C40 niobium digermanide; MACE-MPA-0 (machine-learned potential); formation energy -0.37 eV/atom [experiment: formation enthalpy = -87.1 kJ/mol, or -0.301 eV/atom (hexagonal, 298 K, derived from disproportionation temperature and thermodynamic data)]
intermetallic AgCuNiSn (space group F-43m); DFT (PBEsol); formation energy -0.03 eV/atom
Sn2Ge4SeSTe4 (space group Pm); PET-MAD-S 1.6 (machine-learned potential); energy of mixing from SnGe2SeTe2 and SnGe2STe2 in the P3m1 structure 0.064 meV/atom
ScNi6C2S2 (space group Pm); PET-OMat-S (machine-learned potential); formation energy -0.19 eV/atom
Ti2Pt2GeSi (11-20) surface (space group R3m), 4.2 Å film; AM05 (remark: doubtful: it includes the strain energy of another functional's geometry); surface energy 2.12 J/m2
wurtzite cuprous chloride (11-20) surface (space group P6_3mc), 3.7 Å film; DFT-LDA; surface energy 0.25 J/m2
copper germanide (space group P-6m2), neutral Cu-on-Ge antisite defect (Cu_Ge), 36-atom cell, Cu-rich; DFT (PBEsol) (remark: doubtful); formation energy -0.31 eV
intermetallic Co8IrAg2Cu (space group Pm); r2SCAN meta-GGA (remark: doubtful: it includes the strain energy of another functional's geometry); formation energy 0.21 eV/atom
ordered GaAs0.5Sb0.5 (space group P3m1); r2SCAN meta-GGA; density of states within about 0.4 eV of the Fermi level 0.031 states/eV per atom
intermetallic MoIr (11-20) surface (space group P-6m2), 9.6 Å film; DFT (PBEsol); mean distance to the nearest neighbour 2.622 Å; distance between the film's outermost nuclei 7.996 Å; shortest distance between two atoms 2.578 Å
Ca2InN (calcium indium nitride) (space group Cmcm), (001) facet, 7.5 Å film; DFT (PBE); work function 3.12 eV
aluminum antimonide (110) surface, 13.2 Å film; HSE06 hybrid DFT; calculated band gap 1.32 eV [experiment: bulk AlSb (F-43m): band gap = 1.6 eV (300 K)]